DFT results

When the reaction AlH2Cl* → AlHCl* + H* on η2-CuAl(001) is calculated with non-spin-polarized r²SCAN+rVV10//rev-vdW-DF2 (remark: the same calculation in rev-vdW-DF2 missed its lab check; these minima needn't be the lowest), the forward energy barrier measured from the nearest reactant-side minimum along the reaction path is 0.188 eV and the intrinsic reverse barrier from the local minimum adjoining the transition state on the product side is 0.082 eV.